Calculated properties

At the PBEsol level, W3GeSi5 (Fmm2) shows a lattice parameter along the a axis of 4.561 Å, a b-axis length of 13.68 Å, a cell parameter along the c axis of 7.885 Å, a theoretical density of 10.32 g/cc, a mean nearest-neighbor separation of 2.596 Å and a shortest nearest-neighbor distance of 2.581 Å.
According to PBE, Nb3CN2 (P-6m2) has a lattice parameter along the a axis of 2.991 Å, a cell parameter along the c axis of 8.611 Å, a theoretical density of 7.931 g/cc, a mean nearest-neighbor separation of 2.232 Å and a shortest nearest-neighbor distance of 2.226 Å.
At the PBEsol level, the (001) surface of rock-salt HfN (Fm-3m) (6.7 Å film) shows a workfunction of 2.30 eV. In experiments on HfN (Fm-3m), the work function is 3.7 eV.
According to PBE, MoOS (P4/nmm) has a calculated bandgap of 0.00 eV.
According to vdW-DF-cx, the (001) surface of HfZr2CN2 (Immm) (4.9 Å film) has a mean density of states in a window of roughly ±0.2 eV centred on E_F of 0.343 states/eV per atom.
At the PBE level, InSc5N6 (Cmmm) shows an effective mass of electrons of 0.28 m_0.
According to PBEsol, the Al2NiRh (110) surface (P4/mmm) (thickness t = 8.4 Å) has a mean density of states in a window of roughly ±0.2 eV centred on E_F of 0.470 states/eV per atom.
At the PBE level, ZrSiO (P4/nmm) shows a mean density of states in a window of roughly ±0.4 eV centred on E_F of 0.201 states/eV per atom.